DFT results

Crystal	System	Method	Remark	Result
amorphous Ga-Zn-O with Ga:Zn = 1:1	Zn atom (bonded to 4 O; 2.93 Å from the defect) at interstitial H (charge +1; as a hydroxyl; nearest metals Ga at 2.4 Å, Zn at 2.4 Å, Ga at 2.7 Å, Ga at 2.7 Å and Zn at 2.9 Å)	HSE06 on r²SCAN geometries	such values missed their lab check; a learned potential made the glass; includes a lasting rearrangement of the glass	⁶⁷Zn NQCC (C_Q) 21.5 MHz
amorphous In-Zn-O with In:Zn = 1:2	Zn atom (neighbours O at 1.85, 1.89 and 1.98 Å; nearest metal Zn at 2.91 Å; 2.8 Å from the defect) at interstitial H (charge +1; as a hydroxyl; nearest metals Zn at 2.3 Å, In at 2.7 Å, Zn at 2.8 Å, In at 2.9 Å and Zn at 3.0 Å)	HSE06 on r²SCAN geometries	such values missed their lab check; a learned potential made the glass; includes a lasting rearrangement of the glass	⁶⁷Zn NQCC (C_Q) 52.2 MHz; quadrupolar asymmetry 0.50
amorphous Ga-Zn-O with Ga:Zn = 2:1	Zn atom (neighbours O at 1.90, 1.94 and 1.99 Å; H at 1.73 Å; nearest metal Ga at 2.63 Å; 1.73 Å from the defect) at an O vacancy with one H 2.8 Å away (charge -1; as H on metal; the missing O was bonded to 2 Ga and 1 Zn; the metals nearest to the vacant site are Ga at 1.5 Å, Ga at 1.5 Å, Zn at 2.6 Å, Ga at 3.5 Å and Zn at 3.5 Å)	HSE06 on r²SCAN geometries	such values missed their lab check; a learned potential made the glass; metals trap two of the electrons	⁶⁷Zn NQCC (C_Q) -20.2 MHz; quadrupolar asymmetry 0.69
amorphous 1:3:6 indium-gallium-zinc oxide	Zn atom (bonded to 4 O; 3.13 Å from the defect) at an O vacancy holding one H (charge +1; as H on metal; the missing O was bonded to 2 Ga and 1 Zn; nearest metals Ga at 1.8 Å, Ga at 1.8 Å, Zn at 2.6 Å, Zn at 3.2 Å and Ga at 3.4 Å)	DFT-r2SCAN	such values missed their lab check; a learned potential made the glass	⁶⁷Zn NQCC (C_Q) -27.5 MHz; quadrupolar asymmetry 0.85
amorphous In-Ga-Zn oxide (In:Ga:Zn = 3:1:1)	Zn atom (bonded to 4 O at 1.91 to 2.02 Å), defect-free, quenched sample 6	HSE06 on r²SCAN geometries	such values missed their lab check; a learned potential made the glass	⁶⁷Zn NQCC (C_Q) 16.0 MHz
amorphous In-Zn-O with In:Zn = 2:1	Zn atom (with a share of the trapped electrons; neighbours O at 1.97, 2.07 and 2.14 Å; nearest metal In at 2.60 Å; 1.72 Å from the defect) at an O vacancy (charge 0; the missing O was bonded to 1 In and 2 Zn; nearest metals Zn at 1.7 Å, In at 1.8 Å, Zn at 2.4 Å, In at 3.5 Å and In at 3.5 Å)	LAK on r²SCAN geometries	such values missed their lab check; a learned potential made the glass; includes a lasting rearrangement of the glass	⁶⁷Zn NQCC (C_Q) 23.6 MHz; quadrupolar asymmetry 0.70
amorphous In-Ga-Zn oxide (In:Ga:Zn = 1:3:2)	Zn atom (bonded to 4 O; 3.36 Å from the defect) at interstitial H (charge -1; as H on metal; nearest metals Ga at 1.8 Å, In at 1.9 Å, Ga at 3.1 Å, Ga at 3.3 Å and Ga at 3.3 Å)	DFT-r2SCAN	such values missed their lab check; a learned potential made the glass; usually not the lowest form at this charge; includes a lasting rearrangement of the glass	⁶⁷Zn NQCC (C_Q) 32.6 MHz; quadrupolar asymmetry 0.59
amorphous Ga-Zn oxide (Ga:Zn = 1:5)	Zn atom (bonded to 4 O at 1.88 to 2.06 Å), defect-free, quenched sample 5	HSE06 on r²SCAN geometries	such values missed their lab check; a learned potential made the glass	⁶⁷Zn NQCC (C_Q) 22.9 MHz
amorphous InGaZnO4 of low density (5.53 g/cm³)	Zn atom (bonded to 4 O; 3.74 Å from the defect) at an O vacancy with one H 2.6 Å away (charge -1; as H on metal; the missing O was bonded to 2 In and 1 Zn; the metals nearest to the vacant site are In at 1.5 Å, In at 1.9 Å, Zn at 3.3 Å, Zn at 3.4 Å and Zn at 3.5 Å)	LAK on r²SCAN geometries	such values missed their lab check; a learned potential made the glass; the structure isn't a minimum in HSE06; metals trap two of the electrons, and in HSE06 such forms are almost never as stable as charge +1; the sign means little, as η is near 1	⁶⁷Zn NQCC (C_Q) -17.9 MHz
amorphous 2:1:3 indium-gallium-zinc oxide	Zn atom (bonded to 5 O; 3.26 Å from the defect) at an O vacancy holding one H (charge -1; as H on metal; the missing O was bonded to 2 In and 1 Ga; nearest metals Ga at 2.0 Å, In at 2.4 Å, In at 2.4 Å, Zn at 3.1 Å and Ga at 3.1 Å)	DFT-r2SCAN	such values missed their lab check; a learned potential made the glass; it may ionize in a larger cell; metals trap two of the electrons, and in HSE06 such forms are almost never as stable as charge +1; includes a lasting rearrangement of the glass	⁶⁷Zn NQCC (C_Q) 8.2 MHz; quadrupolar asymmetry 0.71
amorphous 1:1:2 indium-gallium-zinc oxide	Zn atom (bonded to 4 O; 3.06 Å from the defect) at an O vacancy (charge +2; the missing O was bonded to 2 Ga and 1 Zn; nearest metals Zn at 2.6 Å, Ga at 2.9 Å, Ga at 3.0 Å, Zn at 3.1 Å and Zn at 3.2 Å)	HSE06 on r²SCAN geometries	such values missed their lab check; a learned potential made the glass; includes a lasting rearrangement of the glass	⁶⁷Zn NQCC (C_Q) -15.4 MHz
amorphous 5:1:3 indium-gallium-zinc oxide	Zn atom (bonded to 5 O at 2.00 to 2.17 Å), defect-free, quenched sample 6	DFT-r2SCAN	such values missed their lab check; a learned potential made the glass	⁶⁷Zn NQCC (C_Q) -11.3 MHz; quadrupolar asymmetry 0.81